Simulation summary

We ran DFT-HSE06 on the point defect Pb(In) (next to 3 As and 1 P) in In4Ga2PAs5 (C2, No. 5) (1 of 12 replaced) and found that its theoretical HOMO-LUMO gap is 0.000 eV.

When the point defect Si(Cr)^{0} (site 2 of 2) in Cr5MnSi2 (P-4m2, No. 115) (supercell of 32 atoms) is calculated with rSCAN, the DOS near EF (about ±0.4 eV) is 0.744 states/eV per atom.